Simulation summary

Task: estimate the TM result for güggenite (Cu₂MgO₃) (remark: doubtful: it includes the strain energy of another functional's geometry).
Answer: formation energy per atom -1.3 eV atom⁻¹